Simulation summary

* clean (-111) surface of monoclinic ZrO2, ordered monolayer of the phosphonic acid C11H26NO3P (R-PO(OH)2 → RPO3H* + H*, R = 11-aminoundecyl, H* on a surface anion), Γ = 2.25 molecules nm⁻², 1/cell: rev-vdW-DF2 (remark: this kind of calculation missed its lab check; such tilts were far too large; protons moved, so the layer isn't quite the equation's product) tilt angle of the tails relative to the surface normal 68 °
* MoOF4 + BCl3 → MoOClF3 + BCl2F (gas-phase ligand exchange): transition-state theory with Eckart tunneling on PBE0-D3(BJ)//ωB97X-D3(BJ) (remark: not checked against measurements) decadic logarithm of the reaction rate constant in cm³ per molecule per second at 100 °C in the high-pressure limit -16.9, decadic logarithm of the reaction rate constant in cm³ per molecule per second at 200 °C in the high-pressure limit -16.4, decadic logarithm of the reaction rate constant in cm³ per molecule per second at 300 °C in the high-pressure limit -16.1, decadic logarithm of the reaction rate constant in cm³ per molecule per second at 400 °C in the high-pressure limit -15.8